DFT results

According to r2SCAN, an N vacancy with added 2 H near the interface of pseudomorphic Al0.25Ga0.75N on GaN(0001) (1.6 Å inside GaN from interface 1, Al₀.₂₅Ga₀.₇₅N/GaN on the (0001) Ga face) (remark: one site in one model; the passivant doesn't stay bonded at the defect; its depth differs with its charge; not checked against measurements) has a binding energy (positive if bound) relative to 2 separate atoms of interstitial H 5.3 Å into the GaN (Fermi level at the VBM of GaN) of 0.39 eV.